DFT results

* La$_2$Au$_3$Zn$_4$Al (space group P$\bar{4}$m2, No. 115): r²SCAN K$_0$ 91 GPa
* Ba$_6$AuZn$_2$N (space group P2$_1$/c, No. 14): r²SCAN Ba 5d partial density of states at the Fermi level per eV per Ba atom 0.62, Au 5d partial density of states at the Fermi level per eV per Au atom 0.020, Zn 3d partial density of states at the Fermi level per eV per Zn atom 0.002, N 2p partial density of states at the Fermi level per eV per N atom 0.12
* Rh2AuGa (space group P4/mmm): r²SCAN volume-normalized absorption cross section of a small nanosphere in water (400–700 nm) 16 μm²/μm³, volume-normalized absorption cross section of a small nanosphere in water (700–1350 nm) 5.5 μm²/μm³
* PtCu$_2$Ga$_2$ (space group C2/m, No. 12): r²SCAN ε″ (interband, 0.5 eV) 59, ε″ (interband, 0.75 eV) 37, ε″ (interband, 1 eV) 33, ε″ (interband, 1.25 eV) 28, ε″ (interband, 1.5 eV) 23, ε″ (interband, 2 eV) 16
* Tl$_2$FeF$_6$ (space group P$\bar{1}$, No. 2): r²SCAN+U mean Bader basin volume V$_{Bader}$ of Tl 22.9 Å^3, mean Bader basin volume V$_{Bader}$ of Fe 7.3 Å^3, mean Bader basin volume V$_{Bader}$ of F 14.6 Å^3
* Sb4O4(SO4)(OH)2 (space group Pca21): HSE06 computed minimum direct band gap 4.65 eV, computed band gap with SOC 4.61 eV, computed smallest same-k valence-to-conduction gap with SOC 4.61 eV
* Rb$_2$Re$_3$S$_6$ (space group C2/c, No. 15): r²SCAN energy separation between the two highest valence bands 0.06 eV
* SbAs3Te6 (space group P21/m): r²SCAN+rVV10 mean Bader basin volume V$_{Bader}$ of Sb 27.3 Å^3, mean Bader basin volume V$_{Bader}$ of As 22.0 Å^3, mean Bader basin volume V$_{Bader}$ of Te 36.6 Å^3
* MnCo$_4$Ga$_5$ (space group P4/mmm, No. 123): r²SCAN mean Bader basin volume V$_{Bader}$ of Mn 12.4 Å^3, mean Bader basin volume V$_{Bader}$ of Co 12.0 Å^3, mean Bader basin volume V$_{Bader}$ of Ga 12.1 Å^3
* C$_{20}$H$_{24}$Cd$_2$Cl$_4$N$_2$O$_4$ (space group P$\bar{1}$, No. 2): r²SCAN+rVV10 E$_{hull}$ 127 meV/atom, cohesive energy of the solid 4.66 eV per atom, D$_{calc}$ 1.99 g cm⁻³
* C20H16MnN6O10 (space group P-1): r²SCAN+rVV10 net magnetic moment μ 0.09 μB/atom
* Mg2Ir2Ge3 (space group C2/m): r²SCAN volume-normalized absorption cross section of a small nanosphere in water (400–700 nm) 15 μm²/μm³, volume-normalized absorption cross section of a small nanosphere in water (700–1350 nm) 7.0 μm²/μm³